Simulation summary

When monoclinic Sr2CuP2O8 (C2/m) is calculated with hybrid DFT (HSE06) (remark: not the ground state; doubtful), the calculated max. energy gap near EF is 3.670 eV.
We ran optB86b-vdW on orthorhombic Ag3PSe4 (Pmn21) and found that its calculated max. energy gap near EF is 0.377 eV and its calculated energy of the lowest unoccupied state relative to the highest occupied state is 0.377 eV.
When cubic Cr4CoGaS8 (F-43m) is calculated with hybrid DFT (HSE06) (remark: doubtful), the calculated max. energy gap near EF is 0.640 eV.
We ran hybrid DFT (HSE06) on triclinic La2BiO5 (P1) and found that its calculated max. energy gap near EF is 2.132 eV and its calculated energy of the lowest unoccupied state relative to the highest occupied state is 2.132 eV.
We ran BEEF-vdW on anti-K2NiF4-type Ca4Bi2O and found that its calculated max. energy gap near EF is 0.860 eV and its calculated energy of the lowest unoccupied state relative to the highest occupied state is 0.860 eV.
We ran HISS on a neutral silicon-on-tin antisite defect (next to 4 Si) in monoclinic Sn2Ge3Si7 (Pm) (24-atom cell) and found that its calculated max. energy gap near EF is 1.141 eV and its calculated energy of the lowest unoccupied state relative to the highest occupied state is 1.141 eV.
When a silicon substitutional on germanium in monoclinic Cu2GeO3 (Cc) (16.7% Si) is calculated with HISS, the calculated max. energy gap near EF is 2.772 eV and the calculated energy of the lowest unoccupied state relative to the highest occupied state is 2.772 eV.
When CsKZnSn (P21/m) is calculated with hybrid DFT (HSE06) (remark: doubtful: the cell may not be fully relaxed), the calculated max. energy gap near EF is 0.556 eV and the calculated energy of the lowest unoccupied state relative to the highest occupied state is 0.556 eV.
We ran hybrid DFT (HSE06) on a neutral In vacancy (site 3 of 3) in InAlN2 (Cm) (32-atom cell) and found that its calculated max. energy gap near EF is 1.065 eV, its calculated energy of the lowest unoccupied state relative to the highest occupied state is 1.065 eV, its total magnetic moment per cell is 3 μ_B and its largest atomic spin magnetic moment is 0.668 μ_B. In experiments on Al0.5In0.5N (alloy, wurtzite, P63mc), the optical gap is 2.56 eV (film, sputtered on sapphire, degenerate n-type 10^20-10^21 cm-3, Burstein-Moss shifted).
We ran mBJ on a tantalum substitutional on tungsten in monoclinic calcium tungstate (CaWO4) (C2/c) (1 in 4) and found that its calculated max. energy gap near EF is 4.136 eV and its calculated energy of the lowest unoccupied state relative to the highest occupied state is 0.310 eV.
When the neutral oxygen interstitial in trigonal InGaSeTe (P3m1) (36-atom cell) is calculated with HSE06+D3(BJ), the calculated max. energy gap near EF is 0.670 eV and the calculated energy of the lowest unoccupied state relative to the highest occupied state is 0.670 eV.
We ran r²SCAN0 on GaNbO4 (C2/m) and found that its calculated max. energy gap near EF is 6.341 eV and its calculated energy of the lowest unoccupied state relative to the highest occupied state is 6.341 eV.